First-principles data

r2SCAN meta-GGA predicts that TiV8Mo3 (space group P3m1) has an electronic DOS at the Fermi energy of 0.56 per eV per atom.
r2SCAN meta-GGA predicts that In₃Ir₂Sr₃ (space group C2/m) has a formation energy per atom of -0.46 eV atom⁻¹.
r²SCAN+U predicts that K₄O₁₂PuU₃ (space group C2/m) has a calculated band gap Eg of 1.37 eV.
r2SCAN meta-GGA gives H₁₅Pa₄ (space group I4̄3d) a formation energy per atom of -0.40 eV atom⁻¹.
r2SCAN meta-GGA gives AlGaSn (space group P2₁/m) a V/N of 21.1 Å^3/atom.
r2SCAN meta-GGA predicts that GaNiY (space group Pnma) has an unscreened plasma frequency of 3.48 eV, an rms Fermi velocity ⟨v_F²⟩^(1/2) of 3.73 ×10⁵ m/s, a product of resistivity and mean free path of 16.1 ×10⁻¹⁶ Ω m², a minimum plasma frequency of 2.88 eV, a plasma frequency along the direction where it is highest of 3.96 eV and a ρ × λ (best axis) of 12.8 ×10⁻¹⁶ Ω m².
r²SCAN+U gives FeScIn2O6 (space group R3) a conduction-band effective mass parallel to the ab plane of 11 m_0 and an effective mass of electrons along the crystallographic c axis of 13 m_0.
HSE06 hybrid DFT gives Cs2SnBr4Cl2 (space group C2/m) a calculated minimum vertical gap between the valence and conduction bands of 2.78 eV, a calculated Eg (with SOC) of 2.74 eV and a calculated direct gap Eg,dir with spin-orbit coupling included of 2.74 eV.